r2SCAN+rVV10 predicts that an O atom (bonded to 3 Co of the surface; one of 2 alike) of the adsorbed product of the step O2 → O* + O* (O2 dissociates at its O-O bond) on bare Co(0001) (coverage 1.19 per nm²) (remark: the product may have lower forms) has a shortest O–Co bond length to the surface of 1.83 Å, a distance from O to the farthest surface Co atom bonded to it of 1.92 Å and a perpendicular height above the outermost heavy atom of the adsorbate-free substrate of 1.2 Å.